GGA-PBE predicts that a (100)-oriented Cd$_{5}$Se$_{3}$Te$_{2}$ surface (space group Imm2, #44) (6.8 Å thick film) has an average nearest-neighbor distance ⟨d$_{NN}$⟩ of 2.668 angstrom, a film thickness measured between the outermost atomic centers of 5.072 angstrom and a shortest interatomic contact of 2.612 angstrom. GGA-PBEsol gives the (11-20) surface of wurtzite GaN (space group P63mc) (14.3 Å film) an average nearest-neighbor distance ⟨d$_{NN}$⟩ of 1.913 angstrom, a film thickness measured between the outermost atomic centers of 12.76 angstrom and a shortest interatomic contact of 1.836 angstrom. r²SCAN gives a (110)-oriented zinc blende gallium arsenide surface (space group F$\bar{4}$3m, #216) (16.0 Å thick film) an average nearest-neighbor distance ⟨d$_{NN}$⟩ of 2.442 angstrom, a film thickness measured between the outermost atomic centers of 14.51 angstrom and a shortest interatomic contact of 2.422 angstrom. GGA-PBEsol predicts that the (11-20) surface of AlBN2 (space group P3m1) (8.6 Å film) has an average nearest-neighbor distance ⟨d$_{NN}$⟩ of 1.593 angstrom, a film thickness measured between the outermost atomic centers of 7.438 angstrom and a shortest interatomic contact of 1.440 angstrom.